First-principles data

1. CrGa (space group Pm-3m), -0.8% uniaxial strain along [111]: MACE-MPA-0 (machine-learned potential) E<sub>strain</sub> 0.552 meV atom⁻¹, longitudinal stress in uniaxial tension (+) or compression (−) -1.546 GPa
2. tetragonal Cr<sub>8</sub>Ir (space group I4/mmm), uniaxial strain ε = -3% along [001]: PET-OMat-S (machine-learned potential) E<sub>strain</sub> 12.12 meV atom⁻¹, longitudinal stress in uniaxial tension (+) or compression (−) -11.10 GPa
3. YSc2Pd3 (space group P4/mmm), +1.6% biaxial strain in the (001) plane, other dimensions held: PBEsol (remark: doubtful) E<sub>strain</sub> 7.264 meV atom⁻¹
4. rhombohedral C (space group R-3m), uniaxial strain ε = -1% along [0001]: vdW-DF3-opt1 E<sub>strain</sub> 0.283 meV atom⁻¹, longitudinal stress in uniaxial tension (+) or compression (−) -0.440 GPa
5. orthorhombic In<sub>2</sub>ZnN (space group Cmcm), uniaxial strain ε = -3% along [100]: MACE-MPA-0 (machine-learned potential) E<sub>strain</sub> 2.577 meV atom⁻¹, longitudinal stress in uniaxial tension (+) or compression (−) -1.681 GPa
6. tetragonal ZrTi<sub>7</sub>Au<sub>2</sub>Ag<sub>2</sub> (space group I4mm), +2.25% (001) biaxial strain, out-of-plane dimension fixed: SevenNet-l3i5 (machine-learned potential) E<sub>strain</sub> 13.96 meV atom⁻¹, mean in-plane normal stress in the tension-positive convention 5.305 GPa
7. orthorhombic Sc<sub>4</sub>N<sub>2</sub>Te<sub>3</sub> (space group Pnma), uniaxial strain ε = -1.5% along [100]: r2SCAN E<sub>strain</sub> 1.426 meV atom⁻¹, longitudinal stress in uniaxial tension (+) or compression (−) -1.343 GPa
8. tetragonal Y<sub>3</sub>Ru<sub>2</sub>In (space group P4/mmm), uniaxial strain ε = -1% along [100]: PET-MAD-S 1.6 (machine-learned potential) E<sub>strain</sub> 1.010 meV atom⁻¹, longitudinal stress in uniaxial tension (+) or compression (−) -1.541 GPa
9. orthorhombic inverse perovskite Sr<sub>3</sub>SiO, +1.5% [100]/[010] shear strain: PBEsol E<sub>strain</sub> 0.657 meV atom⁻¹, shearing stress 0.560 GPa
10. anti-rutile Ti<sub>2</sub>N, uniaxial strain ε = -3% along [001]: PET-OMat-S (machine-learned potential) E<sub>strain</sub> 12.20 meV atom⁻¹, longitudinal stress in uniaxial tension (+) or compression (−) -10.76 GPa
11. Ba2CuAgSb2 (space group P-6m2), +2% uniaxial strain along [11-20], other dimensions held: N12 E<sub>strain</sub> 3.071 meV atom⁻¹, longitudinal stress in uniaxial tension (+) or compression (−) 1.765 GPa
12. rhombohedral NbW<sub>2</sub>Mo<sub>3</sub>Co<sub>7</sub> (space group R3m), -2.4% (0001) biaxial strain: PET-OMat-S (machine-learned potential) E<sub>strain</sub> 23.88 meV atom⁻¹, mean in-plane normal stress in the tension-positive convention -13.05 GPa
13. monoclinic PdSBr (space group C2/m), +3% (001) biaxial strain, out-of-plane dimension fixed: rev-vdW-DF2 E<sub>strain</sub> 10.23 meV atom⁻¹, mean in-plane normal stress in the tension-positive convention 2.282 GPa
14. monoclinic GaAl<sub>3</sub>N<sub>2</sub>As<sub>2</sub> (space group Cm), -1.5% (010) biaxial strain, out-of-plane dimension fixed: r2SCAN E<sub>strain</sub> 5.727 meV atom⁻¹, mean in-plane normal stress in the tension-positive convention -3.909 GPa
15. orthorhombic PbGe<sub>2</sub>Si<sub>5</sub> (space group Pmm2), +2.4% axial strain along [001] at fixed cross-section: r2SCAN E<sub>strain</sub> 5.184 meV atom⁻¹, longitudinal stress in uniaxial tension (+) or compression (−) 3.041 GPa
16. MgPb3Se2Te2 (space group R3m), -3% biaxial strain in the (10-10) plane, other dimensions held: PBEsol E<sub>strain</sub> 20.68 meV atom⁻¹, mean in-plane normal stress in the tension-positive convention -4.089 GPa
17. triclinic Mo<sub>2</sub>O<sub>2</sub>ICl<sub>7</sub> (space group P1), +1.5% (100) biaxial strain, out-of-plane dimension fixed: r2SCAN+rVV10 E<sub>strain</sub> 1.017 meV atom⁻¹, mean in-plane normal stress in the tension-positive convention 0.595 GPa
18. trigonal NbTi<sub>2</sub>SSe<sub>5</sub> (space group P3m1), +3% (0001) biaxial strain, out-of-plane dimension fixed: r2SCAN+rVV10 E<sub>strain</sub> 17.59 meV atom⁻¹, mean in-plane normal stress in the tension-positive convention 4.306 GPa
19. orthorhombic Co<sub>10</sub>NiPtAl<sub>4</sub> (space group Imm2), uniaxial strain ε = -1.5% along [100]: EAM (force field) E<sub>strain</sub> 0.895 meV atom⁻¹, longitudinal stress in uniaxial tension (+) or compression (−) -1.557 GPa
20. GdVO4 (space group I41/amd), +1% uniaxial strain along [110]: MACE-MPA-0 (machine-learned potential) E<sub>strain</sub> 0.225 meV atom⁻¹, longitudinal stress in uniaxial tension (+) or compression (−) 0.509 GPa
21. trigonal Fe<sub>7</sub>Ni<sub>2</sub> (space group P-3m1), +3.6% (0001) biaxial strain: MEAM (force field) E<sub>strain</sub> 31.44 meV atom⁻¹, mean in-plane normal stress in the tension-positive convention 11.24 GPa
22. MoNi3 (space group Pmmn), -2.4% biaxial strain in the (010) plane: EAM (force field) (remark: doubtful: it relaxed to a cell whose proportions differ from the given one's by over 8%) E<sub>strain</sub> 11.82 meV atom⁻¹, mean in-plane normal stress in the tension-positive convention -6.637 GPa
23. tetragonal V<sub>4</sub>Co<sub>5</sub>Sb<sub>5</sub> (space group I-4), -1% (100) biaxial strain: r2SCAN E<sub>strain</sub> 2.967 meV atom⁻¹, mean in-plane normal stress in the tension-positive convention -2.837 GPa
24. orthorhombic Ag<sub>2</sub>Te<sub>3</sub> (space group Fdd2), +3.6% [001]/[100] shear strain: r2SCAN E<sub>strain</sub> 2.284 meV atom⁻¹, shearing stress 0.645 GPa
25. orthorhombic Li<sub>3</sub>Ag<sub>2</sub>Cu (space group Amm2), -1% (001) biaxial strain: MACE-MPA-0 (machine-learned potential) E<sub>strain</sub> 0.671 meV atom⁻¹, mean in-plane normal stress in the tension-positive convention -0.691 GPa
26. VS2H (space group R3m), +2% uniaxial strain along [1-100]: CHGNet 0.3.0+D3(BJ) (machine-learned potential) (remark: doubtful: it relaxed to a cell whose proportions differ from the given one's by over 8%) E<sub>strain</sub> 1.666 meV atom⁻¹, longitudinal stress in uniaxial tension (+) or compression (−) 2.452 GPa
27. L12 CrPd3 (space group Pm-3m), +1.6% biaxial strain in the (001) plane: MACE-MPA-0 (machine-learned potential) E<sub>strain</sub> 4.405 meV atom⁻¹, mean in-plane normal stress in the tension-positive convention 2.792 GPa
28. monoclinic CaTiGe<sub>2</sub>O<sub>7</sub> (space group C2), +1% (001) biaxial strain, out-of-plane dimension fixed: r2SCAN E<sub>strain</sub> 1.964 meV atom⁻¹, mean in-plane normal stress in the tension-positive convention 2.985 GPa
29. tetragonal RuRh<sub>8</sub> (space group I4/mmm), +1% (001) biaxial strain: PET-OMAD-S (machine-learned potential) E<sub>strain</sub> 4.250 meV atom⁻¹, mean in-plane normal stress in the tension-positive convention 5.049 GPa
30. orthorhombic CdHg<sub>4</sub>Se<sub>3</sub>STe (space group C222<sub>1</sub>), -2% (010) biaxial strain: PBEsol E<sub>strain</sub> 3.138 meV atom⁻¹, mean in-plane normal stress in the tension-positive convention -0.873 GPa
31. trigonal Hf<sub>3</sub>TiC<sub>2</sub>S<sub>2</sub> (space group P-3m1), +2.4% (0001) biaxial strain: r2SCAN (remark: doubtful) E<sub>strain</sub> 18.34 meV atom⁻¹
32. monoclinic LaYTa<sub>2</sub>O<sub>8</sub> (space group P2), +2.4% [010]/[001] shear strain: r2SCAN E<sub>strain</sub> 1.535 meV atom⁻¹, shearing stress 1.553 GPa